First-principles data

compound  case  theory  remark  Ti 2p core-level binding energy shift relative to substitutional Ti on the Zr site in charge state 0 [eV]  initial-state term of ΔEB(Ti 2p) (reference: Ti on the Zr site, defect charge 0) [eV]  core-hole screening contribution to the Ti 2p binding-energy shift with respect to substitutional Ti_Zr with charge 0 [eV]
baddeleyite (zirconium dioxide)  N substituting for O complexed with Ti substituting for Zr, charge +3, on the O site with 3 Zr at 2.05 to 2.16 Å, atom: Ti with 6 O at 1.91 to 2.54 Å and 1 N at 1.99 Å, part of the defect  r2SCAN ΔSCF  such values missed their lab check, which had only other elements  -0.01  -0.11  0.10